First-principles data

With HSE12s, we obtain for monoclinic La2Fe2Al2C [C2/m] (+1.6% biaxial strain parallel to (001)) an average DOS within approximately ±0.2 eV of the Fermi level of 0.295 states/eV per atom, an energy relative to the unstrained structure of 4.963 meV/atom and a mean in-plane stress σ_∥ (positive = tensile) of 2.522 GPa.
With LAK, we obtain for orthorhombic Nb3VSn2 [Amm2] an average DOS within approximately ±0.2 eV of the Fermi level of 0.431 states/eV per atom.
With r2SCAN meta-GGA, we obtain for tetragonal PdMn8 [I4/mmm] (constrained to the PdNi8 lattice) (remark: doubtful: a missing or small moment may come from starting with too little spin, or none) an average DOS within approximately ±0.2 eV of the Fermi level of 1.179 states/eV per atom.
With DFT (PBEsol), we obtain for cubic Ti5Cu3 [Im-3m] an average DOS within approximately ±0.2 eV of the Fermi level of 1.646 states/eV per atom, a G_Hill of 24.42 GPa, an E_Hill of 69.13 GPa, a c11 of 153.3 GPa, a c12 of 126.8 GPa and a c44 of 36.80 GPa.
With DFT-LDA, we obtain for orthorhombic In2AlBSb4 [Amm2] an average DOS within approximately ±0.2 eV of the Fermi level of 0.062 states/eV per atom.
With HSE06 hybrid DFT, we obtain for cubic MgHfPtZn [F-43m] (-0.75% biaxial strain parallel to (001)) an average DOS within approximately ±0.2 eV of the Fermi level of 0.357 states/eV per atom, an average Fermi velocity of 5.028 10⁵ m/s, an energy relative to the unstrained structure of 0.730 meV/atom and a mean in-plane stress σ_∥ (positive = tensile) of -0.917 GPa.
Calculations on cubic HfIn3N4 [Pm-3m] with r2SCAN meta-GGA yield an average DOS within approximately ±0.2 eV of the Fermi level of 0.262 states/eV per atom.
Calculations on tetragonal WRh [P4/nmm] with DFT-LDA yield an average DOS within approximately ±0.2 eV of the Fermi level of 0.843 states/eV per atom, a G_Hill of 116.9 GPa, an E_Hill of 313.6 GPa, a c11 of 437.4 GPa, a c12 of 312.6 GPa and a c13 of 267.3 GPa.
Calculations on rhombohedral PbGe2Si2 [R3m] (constrained to the SnGe2Si2 lattice) with optB86b-vdW yield an average DOS within approximately ±0.2 eV of the Fermi level of 0.073 states/eV per atom.
With MS0, we obtain for hexagonal ordered In0.5Al0.5Ag3 [P-6m2] an average DOS within approximately ±0.2 eV of the Fermi level of 0.292 states/eV per atom.
With DFT (PBEsol), we obtain for MoRh2Zn [I4/mmm] (on the lattice of TaRh2Zn) an average DOS within approximately ±0.2 eV of the Fermi level of 0.950 states/eV per atom, an average Fermi velocity of 2.834 10⁵ m/s, a direction-averaged Drude plasma frequency of 4.209 eV, an intraband plasma frequency ω_p (E ∥ ab) of 3.580 eV, an intraband plasma energy for polarisation parallel to the c axis of 5.245 eV and a ρ_0λ averaged over transport directions of 9.876 10⁻¹⁶ Ω m².
Calculations on orthorhombic NbW2TiC4 [Cmm2] with r2SCAN meta-GGA yield an average DOS within approximately ±0.2 eV of the Fermi level of 0.644 states/eV per atom.
Calculations on trigonal CV2 [P-3m1] (under uniaxial strain of +3% in the [0001] direction) with AM05 yield an average DOS within approximately ±0.2 eV of the Fermi level of 0.525 states/eV per atom, an energy relative to the unstrained structure of 12.03 meV/atom and an applied uniaxial stress (σ > 0 for tension) of 12.14 GPa.
Calculations on ZrAgCuSn [F-43m] (on the lattice of ZrRhCuSn) with r2SCAN meta-GGA yield an average DOS within approximately ±0.2 eV of the Fermi level of 0.416 states/eV per atom and an average Fermi velocity of 4.939 10⁵ m/s.
With r2SCAN meta-GGA, we obtain for TiMo3 [P4/mmm] an average DOS within approximately ±0.2 eV of the Fermi level of 0.792 states/eV per atom, an average Fermi velocity of 5.506 10⁵ m/s, a G_Hill of 73.85 GPa, an E_Hill of 200.2 GPa, a c11 of 318.6 GPa and a c12 of 220.5 GPa.
Calculations on monoclinic TaNbV3 [Cm] (at 6 GPa) with DFT (PBEsol) yield an average DOS within approximately ±0.2 eV of the Fermi level of 1.483 states/eV per atom.